{"formula": "ZrNi2B2", "sg": "I4/mmm", "xc": "PBEsol+DMFT", "max. long-lived d moment (PM state) [μ_B]": 0.089, "instantaneous d-shell moment (maximum over sites) [μ_B]": 1.076, "effective mass enhancement": 1.200}